Calculated properties

Al5N2P2Sb [I-4m2] by mBEEF (remark: doubtful) → DOS within ~0.2 eV of EF 0.147 states/eV per atom